DFT results

compound & space group & method & minimum first-shell distance around Si [Å] & longest Si–X distance (X = first-shell neighbor) [Å] \\
\hline
monoclinic ordered Si0.5Sn0.5 & No. 8 & r2SCAN & 2.352 & 2.611 \\